First-principles data

BN adsorbed on an aluminum-terminated γ-TiAl(110) slab
functional: rev-vdW-DF2
d$_{min}$(B–Al), adsorbate B to surface Al: 2.17 angstrom
d$_{min}$(B–Ti), adsorbate B to surface Ti: 2.23 angstrom
d$_{min}$(N–Al), adsorbate N to surface Al: 1.89 angstrom
d$_{min}$(N–Ti), adsorbate N to surface Ti: 2.32 angstrom
adsorbate B–N bond length: 1.40 angstrom